## ordered WTe1.5S0.5 [Cm]
r²SCAN results
remark: doubtful: it includes the strain energy of another functional's geometry
formation enthalpy: -0.26 eV/atom

## MoB4 [Immm]
PET-OMat-S (machine-learned potential) results
formation enthalpy: -0.13 eV/atom

## In3Y5O12 [P1]
r2SCAN+D3(BJ) results
formation enthalpy: -3.11 eV/atom

## NiPt2Pd3SiGe2 [Pm]
WC results
remark: doubtful: it includes the strain energy of another functional's geometry
formation enthalpy: -0.53 eV/atom

## ordered W0.5Mo0.5Te2 [Pmn21]
PBE+D3(BJ) results
formation enthalpy: -0.16 eV/atom

## B1 InN
PET-OMAD-S (machine-learned potential) results
formation enthalpy: 0.15 eV/atom
expt.: InN (P63mc): formation enthalpy = -4.8 kcal/mol (298 K)

## W2Ta2Se7Te [Cm]
MACE-MPA-0 (machine-learned potential) results
remark: doubtful: it includes the strain energy of another functional's geometry
formation enthalpy: -0.61 eV/atom

## Sn3Sr [Pm-3m]
SCAN results
remark: doubtful: it includes the strain energy of another functional's geometry
formation enthalpy: -0.41 eV/atom